DFT results

* tetragonal Ag$_2$AlFeS$_4$ [I$\bar{4}$, No. 82]: DFT-PBEsol ΔE$_f$ -0.4 eV per atom
* orthorhombic Hf$_2$TiN [Cmmm, No. 65]: r2SCAN+SOC (remark: doubtful: it includes the strain energy of another functional's geometry) ΔE$_f$ -0.9 eV per atom
* ScGaInAlN4 [Pm], 1 + 1 superlattice: DD-r2SCANH reflectance R at λ = 589 nm 15.80 %, 589 nm refractive index 2.319, imaginary part of the refractive index at 589 nm 0.000, 193 nm refractive index 3.007, imaginary part of the refractive index at 193 nm 1.261
* tetragonal ordered Ba$_{0.25}$Sr$_{0.75}$InP [I4mm, No. 107]: hybrid DFT (HSE06) calculated energy gap 0.0 eV
* monoclinic KAlSb [C2/m, No. 12]: hybrid DFT (HSE06) conduction-band effective mass 0.32 m_0
* tetragonal CrCoAl [I4mm, No. 107]: OFR2 calculated energy gap 0.0 eV
* ScInN2 [P-421m], 2 + 2 superlattice: DFT-PBEsol conduction-band effective mass 0.39 m_0
* orthorhombic CsScCdS$_3$ [Cmcm, No. 63]: TPSS median photon energy hν for optical transitions 5.397 eV